AsLa5Sb3 (space group P6_3/mcm, #193)
functional: DFT (r2SCAN)
magnetic moment: 0.27 μB/atom